We ran r²SCAN on N3NaSi2 (Cmc21) and found that its ρ is 3.18 g/cc, its formation energy ΔE_cp relative to the most competing phases is -132 meV per atom and its cohesion energy is 5.35 eV atom⁻¹. We ran r2SCAN+rVV10 on GdBiO4 (I41/a) and found that its atomic volume is 13.4 Å3/atom. When K2FeO4 (potassium ferrate(VI)) (C2/m) (double counting: following, kelvin: 1200) is calculated with PBEsol+DMFT at 1200 K, the magnetic-ion contribution to the states at the poorer edge of the DMFT gap (0 if there is no gap or a wide band sets it) is 47 %. We ran HSE06 on Li2Mg3Mn2N4 (Pmm2) and found that its theoretical band gap is 1.26 eV.